Calculated properties

crystal & space group & functional & exfoliation energy [meV/Å²] \\
\hline
Mg2In2Se5 & P-3m1 & r²SCAN+rVV10 & 15.9 \\